formula, case, method, remark, "200 °C forward rate constant, log10(k/s⁻¹)", "300 °C forward rate constant, log10(k/s⁻¹)", "400 °C forward rate constant, log10(k/s⁻¹)", "log10(k_rev/s⁻¹) at 300 °C, per site at unit coverages"
step c-[CH2CH2CH2CHCHCH](ad) → chd(ad) + H(ad) on the (111) facet of Mo, "chd: 1,3-cyclohexadiene", harmonic transition-state theory on rev-vdW-DF2, this method missed its lab check on barriers, 12.1, 12.3, 12.4, 7.3
splitting of surface-bound RuO(Me-amd) into RuO and Me-amd adsorbates on the (0001) face of ruthenium, "Me-amd: N,N'-dimethylacetamidinate", harmonic transition-state theory on RPBE//rev-vdW-DF2, -, 13.0, 13.1, 13.1, 7.9